{"compound": "Y2CoAl", "space_group": "P4/mmm", "system": "(110) surface, 4.8 Å film", "method": "PBEsol", "work function [eV]": 2.98}
{"compound": "ordered Hf0.75Ti0.25S0.5Se1.5", "space_group": "P3m1", "method": "r²SCAN+D3(BJ)", "a-axis length [Å]": 3.676, "lattice parameter c [Å]": 24.29}
{"compound": "trigonal lithium hexafluorozirconate", "system": "(11-20) surface, 10.0 Å film", "method": "SevenNet-0 (machine-learned potential)", "surface energy γ [J m-2]": 0.67}
{"compound": "Cu3AgO4", "space_group": "Pmmm", "method": "optB88-vdW+U", "DOS near EF (about ±0.4 eV) [states/eV per atom]": 0.509}
{"compound": "Mg3Au12In", "space_group": "P4/mmm", "system": "v(Au)^0 defect (site 5 of 5), 32-atom cell, from the pure elements", "method": "PBEsol", "formation energy [eV]": 0.50}
{"compound": "Au3Sn2", "space_group": "Fdd2", "method": "PBEsol", "E_form [eV/atom]": -0.14}
{"compound": "ordered TiS0.5Te1.5", "space_group": "Pm", "method": "LDA", "DOS near EF (about ±0.2 eV) [states/eV per atom]": 0.423}
{"compound": "Al4B2N2AsP3", "space_group": "P1", "method": "MGGAC", "harmonic mean of the directional hole effective masses [mₑ]": 0.447}
{"compound": "Sc2GeS", "space_group": "R-3m", "method": "N12-SX", "DOS near EF (about ±0.4 eV) [states/eV per atom]": 0.203}
{"compound": "Ca2MgIn6", "space_group": "P-3m1", "method": "r2SCAN", "volume per atom [Å3/atom]": 26.4}
{"compound": "MgRu2Al3", "space_group": "P4/mmm", "system": "(110) surface, 8.7 Å film", "method": "HSE06", "computed electronic band gap [eV]": 0.00}
{"compound": "Sr2CaGa2Ge2", "space_group": "Immm", "system": "Ca(Sr)^0 defect, 35-atom cell", "method": "r2SCAN", "DOS near EF (about ±0.4 eV) [states/eV per atom]": 0.272}
{"compound": "Sc5InSb2Te4", "space_group": "P1", "method": "PBEsol", "volume per atom [Å3/atom]": 25.8}
{"compound": "ordered In0.6Ga0.4P0.8As0.2", "space_group": "Cm", "method": "r2SCAN", "a-axis length [Å]": 13.46, "b lattice parameter [Å]": 4.065, "lattice parameter c [Å]": 9.997}
{"compound": "Al2SiS", "space_group": "I-42d", "method": "MACE-MPA-0 (machine-learned potential)", "E_form [eV/atom]": -0.37}
{"compound": "Sc2AlNbO7", "space_group": "Cm", "system": "(010) surface, 4.4 Å film", "method": "HSEsol", "computed electronic band gap [eV]": 5.08}
{"compound": "TaRhNi2", "space_group": "Amm2", "system": "v(Rh)^0 defect, 32-atom cell", "method": "r²SCAN+SOC", "DOS near EF (about ±0.4 eV) [states/eV per atom]": 0.477}
{"compound": "Sc4IrPt2Zn", "space_group": "R-3m", "method": "LDA", "DOS near EF (about ±0.4 eV) [states/eV per atom]": 0.626}
{"compound": "ordered FeCoPd2As0.5P1.5", "space_group": "Fmm2", "method": "OFR2", "remark": "doubtful: it includes the strain energy of another functional's geometry", "E_form [eV/atom]": -0.47}
{"compound": "Sn5Ge2Si5", "space_group": "P1", "system": "neutral Ge-on-Sn antisite (site 2 of 5), 24-atom cell, from the pure elements", "method": "rSCAN", "remark": "doubtful: it includes the strain energy of another functional's geometry", "formation energy [eV]": -0.07}
{"compound": "ZrIr2Co", "space_group": "C2/m", "method": "HSE06", "computed electronic band gap [eV]": 0.00}
{"compound": "Mn4GeS8", "system": "(001)-cut slab, about 14 Å thick (on the ordered crystal's own axes)", "method": "r2SCAN", "net spin moment [μB per atom]": 0.40}
{"compound": "Ni4Zn", "space_group": "I4/m", "system": "(110) surface, 3.9 Å film", "method": "PBEsol+SOC", "surface energy γ [J m-2]": 2.77}
{"compound": "FeVO4", "space_group": "Imma", "system": "Cl substituting for O (next to 1 V), 1 in 16", "method": "AM05", "remark": "doubtful", "total spin magnetic moment of the cell [μB]": 0.494, "maximum atom-resolved spin moment [μB]": 3.795}
{"compound": "Fe7Co", "space_group": "Fmmm", "system": "Au substituting for Co, 1 in 4", "method": "PBEsol", "remark": "doubtful", "substitutional energy [eV]": 1.33}
{"compound": "La2RuFeSi4", "space_group": "Amm2", "system": "(010) surface, 8.4 Å film", "method": "r2SCAN", "net spin moment [μB per atom]": 0.30}
{"compound": "Nb4V2C3", "space_group": "P31m", "system": "(10-10) surface, 18.2 Å film", "method": "r2SCAN", "work function [eV]": 3.38}
{"compound": "U4ReOsAl6", "space_group": "P-3m1", "system": "(10-10) surface, 13.6 Å film", "method": "SOGGA", "DOS near EF (about ±0.2 eV) [states/eV per atom]": 1.556, "electron spin polarization in an energy window around EF [%]": 11.97, "maximum atom-resolved spin moment [μB]": 1.105}
{"compound": "Ti3MoSi4", "space_group": "Pmmm", "system": "v(Mo)^0 defect, 32-atom cell, from the pure elements", "method": "r2SCAN", "formation energy [eV]": 1.14}
{"compound": "LaScNi2Si2", "space_group": "P-3m1", "system": "(11-20) surface, 4.1 Å film", "method": "r2SCAN", "work function [eV]": 3.39}
{"compound": "ordered Cs2S0.5Te0.25Se0.25", "space_group": "C2/m", "method": "r2SCAN", "volumetric mass density [g/cm3]": 3.684, "mean nearest-neighbor separation [Å]": 3.578, "a-axis length [Å]": 19.81, "b lattice parameter [Å]": 5.957, "lattice parameter c [Å]": 10.34, "lattice angle β of the conventional cell [degrees]": 99.84}
{"compound": "AgGeSiP3", "space_group": "P1", "method": "r2SCAN", "a-axis length [Å]": 3.753, "b lattice parameter [Å]": 5.609, "lattice parameter c [Å]": 6.641, "volumetric mass density [g/cm3]": 4.150, "mean nearest-neighbor separation [Å]": 2.282, "mean interatomic distance between germanium and its 4 nearest neighbouring atoms [Å]": 2.342}